Calculated properties

Q: What does HSE06 hybrid DFT give for cristobalite-like GeSe2 (space group I-42d) (-1.6% uniaxial strain along [100]) (remark: doubtful: it includes the strain energy of another functional's geometry)?
A: The energy relative to the unstrained cell is 2.262 meV/atom.